Calculated properties

formula & space group & method & wavelength of the dip in R(λ) [nm] & minimum reflectance of the dip [%] \\
\hline
SrCaMg$_4$Pt$_2$ & #38 & r2SCAN & 410 & 46 \\
Zr$_2$S$_3$ & #11 & r2SCAN & 530 & 15 \\
Ca$_2$AgAu$_4$Ge$_3$ & #115 & r2SCAN & 740 & 54 \\
La2IrPt & P-3m1 & r2SCAN & 620 & 31 \\
Y$_3$RuRh$_2$ & #123 & r2SCAN & 430 & 36 \\
Ta$_3$SbS$_8$ & #186 & r2SCAN & 550 & 30 \\
ZrIrPt$_2$ & #123 & r2SCAN & 600 & 49 \\
MgZr3N4 & I4/mmm & r2SCAN & 480 & 12 \\
TiWMoMn & #216 & r2SCAN & 600 & 56 \\
Sc$_2$Cu$_3$Ag & #99 & r2SCAN & 680 & 44 \\
Mg$_5$InSn$_4$ & #123 & r2SCAN & 520 & 57 \\
Ba3Si2N4 & Imma & r2SCAN & 560 & 13 \\
Sr$_2$CuNiN$_2$ & #47 & r2SCAN & 420 & 24 \\
Y$_5$ZrIr$_6$ & #65 & r2SCAN & 420 & 33 \\
Mg$_6$PtAu & #166 & r2SCAN & 700 & 47 \\
Zr$_3$RuGa$_3$Ge$_2$ & #189 & r2SCAN & 480 & 47 \\